Computed values

When gaseous Zr(MeCp)F3 is calculated with PBE0-D3(BJ), the dipole moment μ is 3.35 D, the energy of the highest occupied molecular orbital is -7.53 eV, the calculated E_LUMO − E_HOMO is 6.63 eV, the zero-point energy (ZPE) is 310.0 kJ mol⁻¹, the molar entropy under standard conditions of pressure, 298 K is 440 J/(mol K) and the harmonic wavenumber of the strongest infrared band is 629 cm⁻¹.
When the reaction SiHCl(g) + H* → SiH2Cl* (insertion in a surface bond) at a surface C atom at a step's edge on H-passivated 4H-SiC(0001) surface with bilayer steps (2.62 nm² cell) is calculated with r2SCAN+rVV10, the TS distance between the Si and C atoms that become bonded is 2.47 angstrom, the TS distance between the Si and H atoms that become bonded is 1.51 angstrom, the d(C–H) at the TS (bond cleaved) is 1.70 angstrom and the lower bound on the imaginary mode frequency at the first-order saddle point is 1072 cm⁻¹.
When the gas-phase reaction GeH2Et2 → GeH2Et + Et is calculated with PBE0-D3(BJ), the BDE at 298 K is 302.7 kJ mol⁻¹ and the reaction entropy ΔS_r (298 K, 1 bar) is 197 J/(mol K).
We ran HSE06 on r2SCAN geometries on an O atom (bonded to 1 In and 2 Ga; 3.74 Å from the defect) at interstitial H (charge -1; as H on metal; nearest metals Ga at 1.6 Å, In at 1.8 Å, Ga at 3.3 Å, In at 3.3 Å and In at 3.5 Å) in indium gallium oxide (amorphous, 1 In per 1 Ga) (remark: such values missed their lab check; a learned potential made the glass; usually not the lowest form at this charge; includes a lasting rearrangement of the glass) and found that its C_Q (e²qQ/h) of ¹⁷O is 5.91 MHz.
When a surface Ru atom (bonded to H, 6 Al and 4 Ru; 0.1 Å above the adsorbate-free surface's top heavy atom; one of 2 alike) beside intact adsorbed SiMe3(NHSiMe3) on bare RuAl(110) (coverage 1.00 per nm²) is calculated with r2SCAN ΔSCF on r2SCAN+rVV10 geometries (remark: its lab check passed, but had no case like this; at best metastable, as a reacted form is lower), the E_B(Ru 3d5/2) − E_B(substrate Ru 3d5/2) is -0.06 eV, the Ru 3d5/2 BE shift from the substrate line (initial-state part only) is 0.05 eV and the final-state term of ΔE_B(Ru 3d5/2) relative to the substrate peak is -0.11 eV.
We ran PBEsol on r2SCAN+rVV10 geometries on a rock-salt MgO supercell with 5 of its 16 Mg atoms replaced by Be (lowest arrangement found, stress-free, space group P1, pseudocubic axes a ≤ b ≤ c) (remark: not checked against measurements; the rock-salt cell is probably only metastable) and found that its mean Born effective charge Z*_aa of Mg is 1.98 e, its avg. Mg Born effective charge (BEC, bb component) is 1.99 e, its average Born effective charge of Mg along the c axis is 1.99 e, its mean Born effective charge Z*_aa of Be is 1.83 e, its avg. Be Born effective charge (BEC, bb component) is 1.83 e and its average Born effective charge of Be along the c axis is 1.79 e.
When an In atom occupying an Al lattice site (InAl) in cubic AlSb (neutral) is calculated with PBEsol (partly with r2SCAN force constants) + T-matrix (remark: not checked against measurements), the frequency of resonant phonon scattering is 1.3 THz.
We ran ωB97M-V//ωB97X-D3(BJ) on gaseous BMe2(NH2) (name: aminodimethylborane) and found that its cation relaxation energy (E_relaxed − E_neutral geometry) is -0.75 eV.
We ran r2SCAN+rVV10 on single Na atom on S-deficient freestanding monolayer GaS, one S atom removed from the top surface (where it lands from above) (remark: this method missed its lab check) and found that its height above the mid-plane of the sheet is 4.02 angstrom.
When AlMe3 adsorbed on bare Si(100), with buckled dimers (p(2×2)) (coverage 0.85 per nm², reacted: split into AlC2H6 (on Si) and CH3 (on Si), 1 Al-C bond opened) is calculated with RPBE-D3//r2SCAN+rVV10 (remark: the same calculation in r2SCAN+rVV10 missed its lab check), the reactive adsorption energy (against half a free Al2Me6 molecule) is -1.99 eV.
When Be migration by the interstitial mechanism in CuAu-I ordered InGaAs2 [P-4m2] (an ordered alloy, path: the lowest for long-range travel within one plane, charge +2) is calculated with DFT (PBEsol) (remark: not checked against measurements), the migration barrier E_m is 0.85 eV.
When an O atom (bonded to 2 In and 2 Zn at 1.93 to 2.16 Å) in amorphous InGaZnO4 of low density (5.24 g/cm³) (defect-free, quenched sample 2) is calculated with r2SCAN with semicore states (remark: such values missed their lab check; a learned potential made the glass), the C_Q (e²qQ/h) of ¹⁷O is 2.24 MHz.
When the reaction MoCl5 → MoCl4* + Cl* at a full inhibitor layer of tris(dimethylamino)(methyl)silane (bound by SiMe(NMe2)3 → SiC5H15N2* + C2H6N*; 1.3 per nm²) on bare W(110) (1.48 nm² cell, gas at 10 Pa) is calculated with transition-state theory on optB88-vdW//r2SCAN+rVV10 (remark: not checked against measurements; the inhibitors move aside, over an unknown barrier; the product can fall back, so it assumes a further step that takes 1 s; with estimated vibrations), the log10(net TOF / s⁻¹) at 250 °C, without competing reactions is -1.6, the log10(net TOF / s⁻¹) at 400 °C, without competing reactions is -1.0 and the log10(net TOF / s⁻¹) at 550 °C, without competing reactions is -0.6.
We ran LC-ωPBE-D3(BJ)/SMD//B3LYP-D4 with no outer waters on the aqueous half-reaction [MoOF5]⁻ + H⁺ + e⁻ ⇌ [MoF5(OH)]⁻ (remark: the same calculation in ωB97M-V/SMD missed its lab check; the method's mean absolute error on like measurements is 0.44 V) and found that its E° vs SHE is 0.35 V.
We ran ωB97X-D3(BJ) on the In(C₂H₅)Cl₂···Zn(C₂H₅)Cl product complex formed by gas-phase ligand exchange between InCl₃ and Zn(C₂H₅)₂ (singlet) and found that its r_Zn–Cl (bond formed during the reaction) is 2.31 angstrom and its Zn–Cl Mayer BO (bond made in the reaction) is 0.59.
When a Ti vacancy in a stack of monoclinic ZrO2(010) between TiN(001) electrodes with 5.5 more O per nm² (in the electrode's outer plane at interface 1, at a site bonded to 5 N + 1 O, 9.2×10¹³ per cm²) is calculated with LAK (remark: one site in one model; only its sign was checked against measurements), the ΔΦ_B,n (> 0 when the effective work function increases) is -0.02 eV.
We ran DFT (r2SCAN) on the L12 Al₃Sc Σ5 (210)[001] symmetric tilt boundary with Mg replacing Al (0.89 solute atoms per nm²) and found that its shortest magnesium-aluminum distance is 2.80 angstrom, its shortest magnesium-scandium distance is 2.99 angstrom and its solute-induced expansion normal to the boundary (relative to the clean boundary) is 0.04 angstrom.
We ran PBEsol with a finer k-mesh on r2SCAN+rVV10 geometries on a shorted FeCAP made of (001)-oriented Pca21 Hf₀.₅Zr₀.₅O₂ and Mo(110) electrodes (8 cation planes thick, ordered alloy, bcc Mo strained to fit the film, abrupt single-domain model, polarization counted from cubic fluorite, with 1/2 O removed for each outermost cation at its top interface) (remark: not checked against measurements) and found that its [E(P↑) − E(P↓)]/A is 0.15 J/m2.
When the DEA reaction of an isolated Au(OH) molecule yielding Au⁻ and neutral OH is calculated with r2SCAN-D4//ωB97X-D3(BJ) (remark: not checked against measurements), the thermodynamic threshold energy at 0 K is 0.22 eV.
We ran r2SCAN+rVV10 on bis(ethylcyclopentadienyl)ruthenium adsorbed on a full inhibitor layer of trimethoxy(propyl)silane (bound by Si(nPr)(OMe)3 + H* → SiC5H13O2* + CH4O; 2.0 per nm²) on amorphous WO3 with 4.1 OH per nm² (a model of tungsten's native oxide) (1.46 nm² cell) (remark: one patch of a glass that a learned potential made) and found that its shortest hydrogen–oxygen distance, from the molecule to an inhibitor is 2.32 angstrom, its h(Ru) of the precursor above the uppermost heavy atom of the unperturbed layer is 1.0 angstrom and its net molecular charge in the adsorbed state (Bader partitioning) is 0.01 e.
We ran transition-state theory on HSE06-D3(BJ)//r2SCAN+rVV10 on the reaction SiH3Cl(g) → SiH2Cl* + H* (dissociative adsorption) at the two atoms of one dimer (bare Ge and bare Ge) on otherwise H-covered Ge(001)-2×1 (2.56 nm² cell) (remark: r2SCAN+rVV10 missed its lab check on barriers) and found that its lg(r/s⁻¹) per free surface site, gas → TS, 1 Torr, 300 °C is 2.1, its lg(r/s⁻¹) per free surface site, gas → TS, 1 Torr, 400 °C is 2.1, its lg(r/s⁻¹) per free surface site, gas → TS, 1 Torr, 500 °C is 2.1, its log10 of the rate coefficient in s⁻¹ for crossing the barrier out of the adsorbed state at 300 °C is 8.3, its log10 of the rate coefficient in s⁻¹ for crossing the barrier out of the adsorbed state at 400 °C is 8.8 and its log10 of the rate coefficient in s⁻¹ for crossing the barrier out of the adsorbed state at 500 °C is 9.2.
We ran r2SCAN+rVV10 on polar orthorhombic (Pca21) Hf0.5Zr0.5O2 with Mg on 3.12% of the cation sites and compensating vacancies on 1.56% of the O sites ((111) film at +3% biaxial strain, one quasi-random Zr16Hf15MgO63 cell, single domain, axis 1 the long one and 3 along the polarization as counted from fluorite) (remark: not checked against measurements) and found that its stiffness matrix element C44 is 70 GPa, its stiffness matrix element C55 is 42 GPa and its stiffness matrix element C66 is 85 GPa.
We ran rev-vdW-DF2 on Ru(dmbd)(CO)2 adsorbed on Ru(10-15) (dmbd: 2,3-dimethylbutadiene) (remark: this method missed its lab check; a bond is so stretched that an adsorbate may be little more than its pieces) and found that its ΔE_f [Ru(s), CH₄(g), H₂O(g), H₂(g) reference] is 4.67 eV.
We ran hybrid DFT (HSE06) on an O vacancy complexed with added fluorine near the interface of a HfO₂ film with its Si(001) substrate (0.3 Å into the amorphous HfO2 from interface 1, the upper (001) face of Si against HfO2) (remark: one site in one model; the defect moves or rebonds away from this site; a nearby site is lower; not checked against measurements) and found that its binding energy E_b referenced to an isolated F atom, positive for a bound state, with the defect charge unchanged at 0 is 4.04 eV, its binding energy referenced to a single F atom in vacuum (p-type limit with E_F at the Si VBM, positive for exothermic binding) is 5.65 eV, its energy gained on binding a free fluorine atom when the Fermi level lies at silicon mid-gap is 5.09 eV and its dissociation energy to release a free F atom with the Fermi level at the CBM of Si (positive if bound) is 4.53 eV.